Computed values

Crystal, Symmetry, Case, Method, Result
PtGeSi, P-62m, at 3 GPa, SevenNet-l3i5 (machine-learned potential), average volume per atom 16.1 Å³ per atom
KLuS2, R-3m, under 2 GPa pressure, PBEsol, lowest optical phonon frequency at Γ (imaginary shown as negative) 111.2 cm^-1